DFT results

PBEsol+DMFT predicts that a substitutional Rh impurity at the Si site in chalcopyrite MgSiP2 (1/10 substitution) has a largest long-lived d-shell local moment in the paramagnetic state of 0.251 μB and a maximum equal-time d-shell moment of 1.178 μB.
DFT-PBEsol gives Sc3As2Se (space group C2/c, no. 15) an average DOS within approximately ±0.4 eV of the Fermi level of 0.330 states/eV per atom.